Calculated properties

r2SCAN meta-GGA run on NiCuAg3 [Cm] finished: E_f = 0.2 eV/atom
DFT-LDA run on PdCd2 [I4/mcm] (remark: doubtful: it includes the strain energy of another functional's geometry) finished: E_f = -0.3 eV/atom
PBEsol+DMFT run on VIr7 [Fm-3m] finished: maximum PM-phase persistent d-shell moment = 0.239 Bohr magnetons, largest instantaneous d-shell magnetic moment = 1.891 Bohr magnetons, QP mass enhancement = 1.062
optB88-vdW run on Cu2Ge4Sb5As [Cm] finished: computed band gap = 0.0 eV
rev-vdW-DF2 run on Mg4IrPtSi2 [P-6m2] finished: atomic volume = 17 A^3/atom
rSCAN run on K2HfH6 [P-62m], +1% biaxial strain in the (0001) plane finished: computed band gap = 4.2 eV
MACE-MPA-0 (machine-learned potential) run on Gd4O4SeS [C2/m] finished: E_f = -3.2 eV/atom
r2SCAN meta-GGA run on CsKPbF6 [P3m1], -3% biaxial strain in the (0001) plane, other dimensions held finished: E_strain = 7.216 meV per atom, avg. in-plane stress (+ = tension) = -2.314 GPa